Simulation summary

| Crystal | Case | Theory | Remark | Result |
|---|---|---|---|---|
| interstitial H in amorphous In-Ga-Zn-O with an In:Ga:Zn atomic ratio of 1:4:1 | sample #7, 174 atoms | HISS | a learned potential made the glass; not checked against measurements | transition level below conduction band (+1/-1, between each charge's most stable site, counting only the hydride at -1) -0.01 eV; transition level below conduction band (+1/-1, between each charge's most stable site) -0.01 eV |
| interstitial O in non-crystalline In-Ga oxide of metal ratio In:Ga = 1:2 | at a site where it relaxes in charge state 0 to a peroxide ion, with O–Ga bonds of 1.91 and 1.94 Å on one O and 1.99 and 2.03 Å on the other | r2SCAN meta-GGA | a learned potential made the glass; not checked against measurements, and a related check on crystals missed; a single hole may be bound too weakly; one site in one model | transition level below conduction band (0/-1) 0.61 eV; transition level below conduction band (-1/-2) 1.09 eV; transition level above valence band (0/-1) 1.25 eV; transition level above valence band (-1/-2) 0.78 eV |
| substitutional nitrogen impurity (N_O) in low-density (5.53 g cm⁻³) amorphous InGaZnO4 | O site with d(O–Zn) = 1.96 Å and d(O–In) = 2.05, 2.07 Å in the defect-free cell | HSE06 (relaxed in HSE06) | a learned potential made the glass; not checked against measurements, and a related check on crystals missed; one site in one model; includes a lasting rearrangement of the glass | transition level below conduction band (+1/0) 1.58 eV; transition level above valence band (+1/-1) 1.32 eV; transition level above valence band (+1/0) 0.83 eV |
| peroxide defect formed by hole self-trapping (charge state +2) in amorphous In-Ga-Zn-O (In:Ga:Zn = 10:1:1) | on atoms within a few angstroms of one oxygen site at the valence band top, originally bonded to zinc at 1.87 Å and indium at 2.05 and 2.32 Å | HSE06 hybrid DFT | a learned potential made the glass; not checked against measurements, and a related check on crystals missed; one site in one model | transition level below conduction band (+2/0) 1.10 eV; transition level above valence band (+2/0) 0.98 eV |